First-principles data

NaZr₂AsTe₂ (R3̄m, no. 166); HSE06; computed band gap 0.0 eV
Na₂Pd₃O₄ (Immm, no. 71), Fe-for-Pd substitution (FePd) (site 2 of 2), substituted fraction x = 1/12; HSE12; computed widest band gap in the vicinity of the Fermi level 2.469 eV; computed energy gap between occupied and unoccupied states 2.469 eV; net spin magnetization integrated over the cell 4 Bohr magnetons; maximum atom-resolved spin moment 3.578 Bohr magnetons
SrAg₂GaGe(100) slab (I4mm, no. 107), film thickness 9.0 Å; PBEsol; E_vac − EF 3.6 eV
Zr₄SnSe₅Te₅ (P3m1, no. 156), neutral Se vacancy (VSe) (site 1 of 5), 45-atom supercell; r2SCAN+D3(BJ)-ATM; density of states within about 0.4 eV of the Fermi energy 0.328 states/eV per atom